DD-r2SCAN predicts that Al on Hf's site next to interstitial Li in monoclinic HfO2 (space group P21/c) (in its lowest form at each charge) (remark: not checked against measurements) has a relaxation volume ΔV_rel of the 0 charge state of -2.5 Å^3, a rate of change of formation energy with (001) in-plane biaxial tensile strain at charge 0 of 159 meV/% and a slope of defect formation energy vs. axial tensile strain, uniaxial stress in the [100] direction, q = 0 of 20 meV/%.

r²SCAN predicts that a boron interstitial defect in ZB gallium monoarsenide (lowest-energy state along the hop path) (remark: a rival form or path lies close; this method missed its lab check) has a relaxation volume in charge state -1 with the Fermi level at the valence band maximum of 13.3 Å^3 and a relaxation volume in charge state -1 with the Fermi level at the conduction band minimum of -4.4 Å^3.